Within r2SCAN+rVV10, CuGa₂AsTe₂ (space group I-4m2) is found to have a B/G of 1.92, a longitudinal sound velocity v_L of 4.28 km/s, a transverse elastic wave velocity v_t of 2.37 km/s, a Debye sound velocity v_D of 2.64 km/s, a θ_D of 268 K and a minimal lattice thermal conductivity (k_min) of 0.58 W/(m K).

Within DFT (r2SCAN), La3YIn (space group Cmcm) (remark: metallic, and in good metals electrons carry most of the heat) is found to have a B/G of 1.75, a longitudinal sound velocity v_L of 3.13 km/s, a transverse elastic wave velocity v_t of 1.78 km/s, a Debye sound velocity v_D of 1.98 km/s, a θ_D of 185 K and a minimal lattice thermal conductivity (k_min) of 0.37 W/(m K).

Sr₃Mg₂Ag₄ (space group C2/m) was studied in DFT (r2SCAN) (remark: metallic, and in good metals electrons carry most of the heat), where its B/G equals 2.45, its longitudinal sound velocity v_L equals 3.36 km/s, its transverse elastic wave velocity v_t equals 1.72 km/s, its Debye sound velocity v_D equals 1.93 km/s, its θ_D equals 190 K and its minimal lattice thermal conductivity (k_min) equals 0.41 W/(m K).

CuSn₄ (space group P4/mmm) was studied in DFT (r2SCAN) (remark: metallic, and in good metals electrons carry most of the heat), where its B/G equals 4.35, its longitudinal sound velocity v_L equals 3.31 km/s, its transverse elastic wave velocity v_t equals 1.39 km/s, its Debye sound velocity v_D equals 1.57 km/s, its θ_D equals 160 K and its minimal lattice thermal conductivity (k_min) equals 0.40 W/(m K).

Within DFT (r2SCAN), MnRhGe (space group P-62m) (remark: metallic, and in good metals electrons carry most of the heat) is found to have a B/G of 2.42, a longitudinal sound velocity v_L of 5.36 km/s, a transverse elastic wave velocity v_t of 2.77 km/s, a Debye sound velocity v_D of 3.10 km/s, a θ_D of 376 K and a minimal lattice thermal conductivity (k_min) of 1.0 W/(m K).

Within DFT (r2SCAN), Ti₃Ta₂Al₃ (space group Immm) (remark: metallic, and in good metals electrons carry most of the heat) is found to have a B/G of 2.51, a longitudinal sound velocity v_L of 5.38 km/s, a transverse elastic wave velocity v_t of 2.74 km/s, a Debye sound velocity v_D of 3.07 km/s, a θ_D of 358 K and a minimal lattice thermal conductivity (k_min) of 0.93 W/(m K).

MgZr₂Pt₂ (space group P4/mbm) was studied in DFT (r2SCAN) (remark: metallic, and in good metals electrons carry most of the heat), where its B/G equals 3.02, its longitudinal sound velocity v_L equals 4.53 km/s, its transverse elastic wave velocity v_t equals 2.17 km/s, its Debye sound velocity v_D equals 2.44 km/s, its θ_D equals 271 K and its minimal lattice thermal conductivity (k_min) equals 0.68 W/(m K).

Within DFT (r2SCAN), La₅ZnSi₃ (space group P-62m) (remark: metallic, and in good metals electrons carry most of the heat) is found to have a B/G of 2.82, a longitudinal sound velocity v_L of 3.77 km/s, a transverse elastic wave velocity v_t of 1.85 km/s, a Debye sound velocity v_D of 2.08 km/s, a θ_D of 205 K and a minimal lattice thermal conductivity (k_min) of 0.46 W/(m K).

FePtP (space group P4/nmm) was studied in DFT (r2SCAN) (remark: metallic, and in good metals electrons carry most of the heat), where its B/G equals 4.07, its longitudinal sound velocity v_L equals 4.10 km/s, its transverse elastic wave velocity v_t equals 1.76 km/s, its Debye sound velocity v_D equals 1.99 km/s, its θ_D equals 251 K and its minimal lattice thermal conductivity (k_min) equals 0.76 W/(m K).

Within r2SCAN+rVV10, C12H22ClNO4 (space group P21) is found to have a B/G of 2.21, a longitudinal sound velocity v_L of 4.08 km/s, a transverse elastic wave velocity v_t of 2.17 km/s, a Debye sound velocity v_D of 2.42 km/s, a θ_D of 359 K and a minimal lattice thermal conductivity (k_min) of 1.2 W/(m K).

Ta₂V₃Ir (space group P6₃/mmc) was studied in DFT (r2SCAN) (remark: metallic, and in good metals electrons carry most of the heat), where its B/G equals 2.36, its longitudinal sound velocity v_L equals 5.42 km/s, its transverse elastic wave velocity v_t equals 2.82 km/s, its Debye sound velocity v_D equals 3.16 km/s, its θ_D equals 381 K and its minimal lattice thermal conductivity (k_min) equals 1.0 W/(m K).

Within r2SCAN+U, SrNiTi(PO₄)₃ (space group R3) is found to have a B/G of 1.03, a longitudinal sound velocity v_L of 5.81 km/s, a transverse elastic wave velocity v_t of 3.78 km/s, a Debye sound velocity v_D of 4.15 km/s, a θ_D of 532 K and a minimal lattice thermal conductivity (k_min) of 1.4 W/(m K).

Ca₈As₅P (space group I-4) was studied in r2SCAN+rVV10 (remark: metallic, and in good metals electrons carry most of the heat), where its B/G equals 1.90, its longitudinal sound velocity v_L equals 5.00 km/s, its transverse elastic wave velocity v_t equals 2.78 km/s, its Debye sound velocity v_D equals 3.09 km/s, its θ_D equals 316 K and its minimal lattice thermal conductivity (k_min) equals 0.69 W/(m K).

Ca₂LaAg₉ (space group R-3m) was studied in DFT (r2SCAN) (remark: metallic, and in good metals electrons carry most of the heat), where its B/G equals 3.31, its longitudinal sound velocity v_L equals 3.62 km/s, its transverse elastic wave velocity v_t equals 1.68 km/s, its Debye sound velocity v_D equals 1.89 km/s, its θ_D equals 203 K and its minimal lattice thermal conductivity (k_min) equals 0.50 W/(m K).

Within r2SCAN+U, Mg7NiO8 (space group P4/mmm) is found to have a B/G of 1.30, a longitudinal sound velocity v_L of 9.32 km/s, a transverse elastic wave velocity v_t of 5.75 km/s, a Debye sound velocity v_D of 6.34 km/s, a θ_D of 898 K and a minimal lattice thermal conductivity (k_min) of 2.6 W/(m K).

Within DFT (r2SCAN), WCo₂Ni (space group I4/mmm) (remark: metallic, and in good metals electrons carry most of the heat) is found to have a B/G of 1.77, a longitudinal sound velocity v_L of 5.44 km/s, a transverse elastic wave velocity v_t of 3.09 km/s, a Debye sound velocity v_D of 3.43 km/s, a θ_D of 450 K and a minimal lattice thermal conductivity (k_min) of 1.3 W/(m K).